DFT results

DD-r2SCANH with spin-orbit coupling gives CdZn$_{3}$Se$_{4}$ (space group #121) an excess of the least direct gap over the band gap by DD-r2SCANH of 0.00 eV.
DD-r2SCANH with spin-orbit coupling predicts that HfSnO$_{4}$ (space group #13) has an excess of the least direct gap over the band gap by DD-r2SCANH of 0.04 eV.
DD-r2SCANH with spin-orbit coupling gives MgHgZn$_{2}$Se$_{4}$ (space group #121) an excess of the least direct gap over the band gap by DD-r2SCANH of 0.00 eV.
DD-r2SCANH with spin-orbit coupling predicts that Cu$_{2}$SiSe$_{3}$ (space group #9) has an excess of the least direct gap over the band gap by DD-r2SCANH of 0.00 eV.
DD-r2SCANH with spin-orbit coupling predicts that SbSiTe3 (space group R-3) has an excess of the least direct gap over the band gap by DD-r2SCANH of 0.00 eV.
DD-r2SCANH with spin-orbit coupling gives ZnAl$_{2}$Se$_{2}$S$_{2}$ (space group #5) an excess of the least direct gap over the band gap by DD-r2SCANH of 0.05 eV.
DD-r2SCANH with spin-orbit coupling gives Pb$_{3}$TiO$_{5}$ (space group #4) an excess of the least direct gap over the band gap by DD-r2SCANH of 0.22 eV.
DD-r2SCANH with spin-orbit coupling predicts that barium zincate (space group #152) has an excess of the least direct gap over the band gap by DD-r2SCANH of 0.02 eV.
DD-r2SCANH with spin-orbit coupling gives In$_{2}$AlAs$_{3}$ (space group #119) an excess of the least direct gap over the band gap by DD-r2SCANH of 0.00 eV.
DD-r2SCANH with spin-orbit coupling predicts that Cs$_{3}$GeSe$_{3}$ (space group #15) has an excess of the least direct gap over the band gap by DD-r2SCANH of 0.01 eV.
DD-r2SCANH with spin-orbit coupling gives SrYCuS$_{3}$ (space group #62) an excess of the least direct gap over the band gap by DD-r2SCANH of 0.00 eV.
DD-r2SCANH with spin-orbit coupling gives TlBiO$_{2}$ (space group #15) an excess of the least direct gap over the band gap by DD-r2SCANH of 0.88 eV.
DD-r2SCANH with spin-orbit coupling gives LaSiO$_{3}$F (space group #190) an excess of the least direct gap over the band gap by DD-r2SCANH of 0.10 eV.
DD-r2SCANH with spin-orbit coupling gives YGG (yttrium gallium garnet) an excess of the least direct gap over the band gap by DD-r2SCANH of 0.00 eV.
DD-r2SCANH with spin-orbit coupling gives Ga2TeS2 (space group I41md) an excess of the least direct gap over the band gap by DD-r2SCANH of 0.09 eV.
DD-r2SCANH with spin-orbit coupling gives CaBi$_{4}$O$_{8}$ (space group #2) an excess of the least direct gap over the band gap by DD-r2SCANH of 0.12 eV.
DD-r2SCANH with spin-orbit coupling gives Ag$_{2}$CdSnSeS$_{3}$ (space group #8) an excess of the least direct gap over the band gap by DD-r2SCANH of 0.00 eV.
DD-r2SCANH with spin-orbit coupling gives Mg$_{5}$CdS$_{6}$ (space group #12) an excess of the least direct gap over the band gap by DD-r2SCANH of 0.02 eV.
DD-r2SCANH with spin-orbit coupling gives Ca2GeO4 (space group Pnma) an excess of the least direct gap over the band gap by DD-r2SCANH of 0.07 eV.
DD-r2SCANH with spin-orbit coupling gives wolframite-type MgWO4 (space group P2/c) an excess of the least direct gap over the band gap by DD-r2SCANH of 0.07 eV.
DD-r2SCANH with spin-orbit coupling gives KInTe$_{2}$ (space group #140) an excess of the least direct gap over the band gap by DD-r2SCANH of 0.38 eV.
DD-r2SCANH with spin-orbit coupling predicts that ZnBeO$_{2}$ (space group #33) has an excess of the least direct gap over the band gap by DD-r2SCANH of 0.00 eV.
DD-r2SCANH with spin-orbit coupling gives ZnBeSi$_{2}$N$_{4}$ (space group #7) an excess of the least direct gap over the band gap by DD-r2SCANH of 0.08 eV.
DD-r2SCANH with spin-orbit coupling predicts that sodium triniobate (space group #11) has an excess of the least direct gap over the band gap by DD-r2SCANH of 0.02 eV.